Calculated properties

| formula | symmetry | case | theory | result | experimental value |
|---|---|---|---|---|---|
| zinc-blende InP | F-43m | -1% biaxial strain in the (111) plane | r2SCAN | hole eff. mass (directional harmonic avg.) 0.173 m_e; ΔE vs. the undeformed cell 2.764 meV/atom; mean biaxial stress (tension positive) -1.514 GPa | unstrained InP (F-43m): hole mass 0.6 m_e (298 K, density-of-states) |
| 2H-SnS2 | - | ε_biax = -3% in the (0001) plane, all other strains zero | PBE+D3(BJ) | hole eff. mass (directional harmonic avg.) 0.511 m_e; ΔE vs. the undeformed cell 22.76 meV/atom; mean biaxial stress (tension positive) -5.551 GPa | - |
| rock-salt KH | - | - | rSCAN | hole eff. mass (directional harmonic avg.) 1.181 m_e | - |